DFT results

rev-vdW-DF2 run on bare rutile TiO2(110), ordered monolayer of the thiol C11H22S (R-SH → RS* + H*, R = undec-10-enyl, H* on a surface anion), 2.61 molecules per nm², 1 per cell (remark: sensitive to the slab's thickness; protons moved, so the layer isn't quite the equation's product) finished: number of gauche bonds in the tails = 0 per cell, mean number of bonds to the surface = 1 per molecule, bond length from the molecule's S to the surface's Ti = 2.69 Å
PBE0-D4//rev-vdW-DF2 run on solid Cr(C4H7)(C5H5)(CO)2 (C4H7 has SMILES C=C([CH2-])C), molecular crystal, space group P21/c, 4 formula units per primitive cell (remark: the same calculation in rev-vdW-DF2 missed its lab check on differences between like compounds; melting and decomposition are ignored; this method overstates metal-organics' vapor pressures, on average over tenfold) finished: log10 of the vapor pressure in Pa (25 °C) = 1.3, log10 of the vapor pressure in Pa (50 °C) = 2.4, log10 of the vapor pressure in Pa (100 °C) = 4.2, log10 of the vapor pressure in Pa (150 °C) = 5.6, sublimation temperature at a vapor pressure of 1 Torr = 316 K
PBEsol run on perovskite (BaZrO3)_8 cell with Sc occupying 1 and Nb occupying 1 of the Zr positions, lowest arrangement found, stress-free, space group C2/m (remark: not checked against measurements) finished: computed band gap = 2.58 eV
r2SCAN on HSE06 geometries run on orthorhombic HfO2 (hafnium oxide) (Pca2_1, no. 29), La_Hf–La_Hf pair, charge -1, spin 1/2, about C1 symmetry, nucleus: La with 8 O at 2.22 to 3.01 Å, part of the defect, 6.37 Å from the atom with the most spin (remark: this charge is never the stable one; the defect's images may have set the spin's place; the electron may be partly the host's own) finished: net spin on the atom (in its Voronoi cell) = 0.000 electrons